DFT results

Compound, System, Theory, Remark, Reaction enthalpy at 298 K [kJ/mol]
the gas-phase reaction SiCl(CH3)3 + Si(OOH)(OSiH3)3 → Si(CH3)3(OOSi(OSiH3)3) + HCl, second reactant: a molecular model of a hydroperoxide; surface modeled: silica, r²SCAN-D4//ωB97X-D3(BJ), not checked against measurements, -5.3
ligand exchange between NbI5 and SiH3N(CH3)2 to give Nb(N(CH3)2)I4 and SiH3I in the gas phase, -, PW6B95-D3(BJ)//ωB97X-D3(BJ), not checked against measurements, -34.5